Compound & System & Theory & Remark & Result \\
\hline
hydroxylated α-Al2O3(0001) with 15.3 bridging OH per nm² & reaction O-H* + AsCl3 → O-AsCl2* + HCl (first ligand exchange), 1.37 nm² cell & transition-state theory on r²SCAN+rVV10 & this method missed its lab check on barriers & log10 of the rate constant of crossing the barrier in s⁻¹ (from the adsorbed state, 400 °C) 9.2 \\
Si0.5Ge0.5(100)-(2×1), with one Cl on each dimer atom & etch step (*Si)GeCl3 → *SiCl + GeCl2(g) (GeCl2 leaving; once the site has reacted with 2 HCl), at the Ge that starts bonded to Cl at 2.15, Cl at 2.15, Cl at 2.15 and Si at 2.43 Å, whose 2.15 Å bond breaks, whose 2.43 Å bond breaks, 1.22 nm² cell & transition-state theory on HSE06-D3(BJ)//r²SCAN+rVV10 & r2SCAN+rVV10 missed its lab check on barriers; includes the strain of a crowded layer; one random arrangement of the alloy & log10 of the rate constant of crossing the barrier in s⁻¹ (25 °C) -2.7; log10 of the rate constant of crossing the barrier in s⁻¹ (250 °C) 4.0; log10 of the rate constant of crossing the barrier in s⁻¹ (600 °C) 7.5 \\